* gaseous Pt(triaz)2, triaz: 1,3-diisopropyltriazenido: PBE0-D3(BJ) Pt-N bond distance, center to ligand 2.026 angstrom, partial charge on the central Pt from IAO population analysis 0.60 e, net atomic charge of the central platinum atom by Bader partitioning 0.77 e